Computed values

## substitutional Ru on the Al site at the RuAl(110)/Ti(0001) coincidence interface, one antisite atom per 1.26 nm², matched at 10:18 surface cells, rotated by 5.3°, Ti strained by -2.2% and -4.2%
r2SCAN results
remark: not checked against measurements; an idealized interface, with no sites tried inside the Ti; a lower structure may exist; a lower, rearranged form isn't counted; the conductor would break within itself first
surface segregation energy E_seg^surf relative to the antisite in bulk RuAl, antisite on the RuAl fracture surface (negative if bound): -0.16 eV